amorphous 3:2:1 indium-gallium-zinc oxide, O atom (neighbours Ga at 1.83 Å (which has 4 O), Zn at 2.06 Å (4 O), In at 2.14 Å (5 O), Zn at 2.16 Å (5 O); 2.58 Å from the defect) at an O vacancy (charge +2; the missing O was bonded to 2 In and 1 Ga; nearest metals In at 2.2 Å, Ga at 2.3 Å, In at 2.6 Å, In at 3.0 Å and Ga at 3.4 Å) | LAK with a full core hole on r2SCAN geometries (remark: such values missed their lab check; a learned potential made the glass) | chemical shift of the O K absorption edge onset vs. the same atom with the defect absent: -0.48 eV | O K-edge absorption centroid shift relative to the same atom without the defect: -0.28 eV
amorphous Ga-Zn oxide (Ga:Zn = 1:1), O atom (of a hydroxyl; neighbours Ga at 1.85 Å (which has 4 O), Zn at 1.97 Å (4 O); H at 0.984 Å; 0.98 Å from the defect) at interstitial H (charge +1; as a hydroxyl; nearest metals Ga at 2.4 Å, Zn at 2.5 Å, Ga at 2.6 Å, Zn at 3.1 Å and Zn at 3.1 Å) | LAK with a full core hole on r2SCAN geometries (remark: such values missed their lab check; a learned potential made the glass; includes a lasting rearrangement of the glass) | chemical shift of the O K absorption edge onset vs. the same atom with the defect absent: 1.21 eV | O K-edge absorption centroid shift relative to the same atom without the defect: 0.97 eV
amorphous 2:1:3 indium-gallium-zinc oxide, O atom (neighbours Ga at 2.01 Å (which has 4 O), Ga at 2.01 Å (4 O), Zn at 2.06 Å (4 O), Zn at 2.14 Å (4 O); 2.21 Å from the defect) at an O vacancy (charge +2; the missing O was bonded to 1 In, 1 Ga and 2 Zn; nearest metals Zn at 2.1 Å, Zn at 2.2 Å, In at 2.4 Å, Ga at 2.5 Å and In at 3.0 Å) | r2SCAN with half a core hole (remark: such values missed their lab check; a learned potential made the glass) | chemical shift of the O K absorption edge onset vs. the same atom with the defect absent: -0.20 eV | O K-edge absorption centroid shift relative to the same atom without the defect: -0.57 eV
amorphous In-Zn mixed oxide with a molar In-to-Zn ratio of 1:2, O atom (of a hydroxyl; neighbours Zn at 1.95 Å (which has 4 O), Zn at 1.97 Å (4 O), Zn at 2.03 Å (4 O); H at 1.028 Å; 1.03 Å from the defect) at interstitial H (charge +1; as a hydroxyl; nearest metals Zn at 2.3 Å, Zn at 2.4 Å, Zn at 2.6 Å, Zn at 2.6 Å and Zn at 2.6 Å) | LAK with a full core hole on r2SCAN geometries (remark: such values missed their lab check; a learned potential made the glass) | chemical shift of the O K absorption edge onset vs. the same atom with the defect absent: 2.22 eV | O K-edge absorption centroid shift relative to the same atom without the defect: 1.29 eV